| Formula | Space group | Theory | Remark | Formation energy referenced to the Pm$\bar{3}$m phases of RbCdF$_{3}$ and KCdF$_{3}$ [meV per atom] |
|---|---|---|---|---|
| Cd$_{2}$RbKF$_{6}$ | Fm$\bar{3}$m | AM05 | doubtful: the cell and its end members may not have kept one structure | 0.244 |